* tin diselenide (SnSe₂), sheet: PBE (remark: without LO-TO splitting) top zone-centre optical mode 249 cm⁻¹
* In3AlP4 in P-4m2: PBEsol (remark: without LO-TO splitting) top zone-centre optical mode 406 cm⁻¹
* orthorhombic B₂Fe₃Mn in Fmm2: PET-OMat-S (machine-learned potential) (remark: without LO-TO splitting) top zone-centre optical mode 563 cm⁻¹
* Nb3WO8 in Cmmm: CHGNet 0.3.0 (machine-learned potential) (remark: doubtful: it relaxed to a cell whose proportions differ from the given one's by over 8%; without LO-TO splitting) top zone-centre optical mode 454 cm⁻¹
* TiSiO4 in F-43m: PBE (remark: without LO-TO splitting) top zone-centre optical mode 1045 cm⁻¹
* monoclinic Al₃As₂GaSb₂ in Pm, -1% uniaxial strain along [010]: r2SCAN (remark: without LO-TO splitting) top zone-centre optical mode 353 cm⁻¹
* cubic FeO₆Pb₂Ta in Fm-3m: PBE (remark: not the ground state; without LO-TO splitting) top zone-centre optical mode 786 cm⁻¹
* tetragonal Ba₂O₆SnZr in P4/mmm: PBE (remark: without LO-TO splitting) top zone-centre optical mode 672 cm⁻¹
* Pb2Hf2N3F3 in Pmmm: PBE (remark: without LO-TO splitting) top zone-centre optical mode 801 cm⁻¹
* tetragonal FeLi₂Te₂ in P-4m2: PET-OMat-S (machine-learned potential) (remark: not the ground state; without LO-TO splitting) top zone-centre optical mode 340 cm⁻¹
* rhombohedral AgAl₂Cu₂ in R3m: EAM (force field) (remark: without LO-TO splitting) top zone-centre optical mode 275 cm⁻¹
* orthorhombic AsGaInP in Pmm2, -1.2% uniaxial strain along [010]: PBE (remark: without LO-TO splitting) top zone-centre optical mode 309 cm⁻¹